Calculated properties

## NH3 adsorbed on F-terminated Si(111), with one F on each top Si atom, molecular adsorbate, areal density 0.87 nm⁻²
rev-vdW-DF2//r2SCAN+rVV10 results
remark: not checked against measurements; an idealized termination
energy of adsorption, negative when adsorption is favorable: -0.37 eV

## CO2 on bare alpha-Al2O3(0001), molecular adsorbate, areal density 0.73 nm⁻²
r2SCAN+rVV10 results
energy of adsorption, negative when adsorption is favorable: -1.56 eV

## CF4 on the clean Ta-terminated (0001) surface of θ-TaN, molecular adsorbate, areal density 1.12 nm⁻²
rev-vdW-DF2 results
remark: the same calculation in r2SCAN+rVV10 missed its lab check; the surface is metastable, as it has a lower form
energy of adsorption, negative when adsorption is favorable: -0.13 eV

## TMIn on the bare Cu2O(111) surface, molecular adsorbate, areal density 0.81 nm⁻²
r2SCAN+rVV10 results
remark: not checked against measurements; partly dissociated, with a bond stretched by over 18%; the surface is metastable, as it has a lower form
energy of adsorption, negative when adsorption is favorable: -2.24 eV

## SiH2(NHtBu)2 adsorbed on dried amorphous SiO2, with strained, exposed Si and 1.4 free OH per nm², coverage 0.69 per nm², intact
rev-vdW-DF2//r2SCAN+rVV10 results
remark: the same calculation in r2SCAN+rVV10 missed its lab check; one small patch, and a learned potential made the glass; the surface is metastable, as it has a lower form
energy of adsorption, negative when adsorption is favorable: -1.80 eV

## MeOH adsorbed on bare Si0.5Ge0.5(100), with buckled dimers (p(2×2)), molecular adsorbate, areal density 0.82 nm⁻²
RPBE-D3//r2SCAN+rVV10 results
remark: the same calculation in r2SCAN+rVV10 missed its lab check; one random arrangement of the alloy
energy of adsorption, negative when adsorption is favorable: -0.77 eV

## HfCp(NMe2)3 adsorbed on hydroxylated monoclinic HfO2(-111), with 2.3 terminal OH and 2.3 bridging OH per nm², coverage 0.76 per nm², intact
RPBE-D3//r2SCAN+rVV10 results
remark: not checked against measurements
energy of adsorption, negative when adsorption is favorable: -1.14 eV

## CH-precovered Ir(111) (3.9 CH per nm²) with adsorbed CO2, slab cell with a surface area of 1.03 nm²
optB88-vdW//rev-vdW-DF2 results
remark: the same calculation in rev-vdW-DF2 missed its lab check on clean surfaces
Ead (negative = bound): -0.29 eV
adsorption energy penalty vs. the clean surface (positive = weaker binding): -0.06 eV

## NH-precovered Rh(111) (7.9 NH per nm²) with adsorbed (CH3)3CNH2, slab cell with a surface area of 1.01 nm²
rev-vdW-DF2 results
remark: this method missed its lab check on clean surfaces
Ead (negative = bound): -0.56 eV

## Cu(acac)2 adsorbed on Al-terminated θ-CuAl2(001) precovered with 5.5 C2H5 per nm², 1.83 nm² cell, acac: acetylacetonate
rev-vdW-DF2 results
remark: this method missed its lab check on clean surfaces; the surface itself rearranges; it may split as it lands
Ead (negative = bound): -0.82 eV

## W(CO)6/m-ZrO2(-111) (clean surface), molecular adsorbate, areal density 0.75 nm⁻²
rev-vdW-DF2//r2SCAN+rVV10 results
remark: not checked against measurements
energy of adsorption, negative when adsorption is favorable: -1.04 eV

## HBr adsorbed on bare wurtzite ZnO(10-10), coverage 0.75 per nm², intact
ωB97M-V//r2SCAN+rVV10 results
remark: not checked against measurements; at best metastable, as a reacted form is lower in r2SCAN+rVV10
energy of adsorption, negative when adsorption is favorable: -0.59 eV

## Br2 adsorbed on the Si-terminated (112) surface of tetragonal MoSi2
RPBE//rev-vdW-DF2 results
remark: the same calculation in rev-vdW-DF2 missed its lab check
Ead (negative = bound): -1.00 eV
E_form using HBr gas and H2 gas as references: -0.05 eV

## adsorbed ethanol on the bare (0001) surface of cobalt, molecular adsorbate, areal density 1.19 nm⁻²
rev-vdW-DF2 results
remark: the same calculation in r2SCAN+rVV10 missed its lab check
energy of adsorption, negative when adsorption is favorable: -0.63 eV

## H2O adsorbed on GaAs(110), with one OH on each top Ga and one H on each top As, coverage 0.74 per nm², intact
HSE06-D3//r2SCAN+rVV10 results
remark: not checked against measurements; the surface is metastable, as it has a lower form; at best metastable, as a reacted form is lower in r2SCAN+rVV10
energy of adsorption, negative when adsorption is favorable: -0.68 eV

## MeOH adsorbed on bare Ru(0001), coverage 0.99 per nm², intact
vdW-DF2 results
remark: the same calculation in r2SCAN+rVV10 missed its lab check
energy of adsorption, negative when adsorption is favorable: -0.58 eV

## ZnMe2 adsorbed on bare Ge(100), with buckled dimers (p(2×2)), molecular adsorbate, areal density 0.78 nm⁻²
HSE06-D3//r2SCAN+rVV10 results
remark: the same calculation in r2SCAN+rVV10 missed its lab check; at best metastable, as a reacted form is lower in r2SCAN+rVV10
energy of adsorption, negative when adsorption is favorable: -0.82 eV

## Si(OEt)4 adsorbed on a free monolayer of h-BN, coverage 0.74 per nm², intact
r2SCAN+rVV10 results
remark: not checked against measurements
energy of adsorption, negative when adsorption is favorable: -0.71 eV

## CH3NC(CH3)NCH2 adsorbed on Al/Sc-terminated Al3Sc(111)
r2SCAN+rVV10//rev-vdW-DF2 results
remark: the same calculation in rev-vdW-DF2 missed its lab check
Ead (negative = bound): -3.33 eV
formation energy (gas-phase references: CH4, NH3, H2): 3.59 eV

## MoO2Cl2 + bare rutile SnO2(110) system, molecular adsorbate, areal density 0.78 nm⁻²
rev-vdW-DF2//r2SCAN+rVV10 results
remark: not checked against measurements; partly dissociated, with a bond stretched by over 18%; depends on the slab's thickness; at best metastable, as a reacted form is lower in r2SCAN+rVV10; a bond of the surface opens
energy of adsorption, negative when adsorption is favorable: -1.62 eV

## 1,2,4-triazole adsorbed on 4H-SiC(0001), with one OH on each top Si atom, molecular adsorbate, areal density 1.02 nm⁻²
RPBE-D3//r2SCAN+rVV10 results
remark: not checked against measurements; an idealized termination
energy of adsorption, negative when adsorption is favorable: -0.47 eV

## SF6/AlN(10-10), clean surface, molecular adsorbate, areal density 1.08 nm⁻²
rev-vdW-DF2//r2SCAN+rVV10 results
remark: not checked against measurements; at best metastable, as a reacted form is lower in r2SCAN+rVV10
energy of adsorption, negative when adsorption is favorable: -0.29 eV

## surface-bound CH3Br on silicon-terminated C54-TiSi2(111)
RPBE//rev-vdW-DF2 results
remark: the same calculation in rev-vdW-DF2 missed its lab check
Ead (negative = bound): 0.19 eV
formation energy (gas-phase references: CH4, HBr, H2): 1.03 eV

## BH3(ads) on β-Si3N4(0001), surface termination 6.0 NH2/nm² + 6.0 NH/nm², molecular adsorbate, areal density 0.67 nm⁻²
ωB97M-V//r2SCAN+rVV10 results
remark: not checked against measurements; counts from the monomer, though the vapour can be largely dimers
energy of adsorption, negative when adsorption is favorable: -1.69 eV

## cyclo[CH2CH2CH2CHCH](ads) on Mo(321)
r2SCAN+rVV10//rev-vdW-DF2 results
remark: the same calculation in rev-vdW-DF2 missed its lab check
Ead (negative = bound): -2.18 eV
E_form using CH4 gas and H2 gas as references: 3.24 eV

## H2O adsorbed on hydroxylated bixbyite Y2O3(111), with 3.1 bridging OH per nm², coverage 0.52 per nm², intact
rev-vdW-DF2//r2SCAN+rVV10 results
remark: not checked against measurements; at best metastable, as a reacted form is lower in r2SCAN+rVV10; a bond of the surface opens
energy of adsorption, negative when adsorption is favorable: -0.98 eV